Computed values

CSn$_3$ [P6$_3$mc, #186] by GGA-PBEsol → average volume per atom 23.1 A^3/atom